Task: estimate the r2SCAN+rVV10 result for I4/mcm Ta5Si3(110) on Fm-3m Ag(110), fit 3.
Answer: work of separation 2.85 J/m², shortest distance across 2.47 Å and contact potential -0.0127 eV

Task: estimate the r2SCAN+rVV10 result for a TiAl(110) (P4/mmm)/Co2FeGa(100) (Fm-3m) junction.
Answer: work of separation 5.85 J/m², shortest distance across 2.45 Å and contact potential -0.0683 eV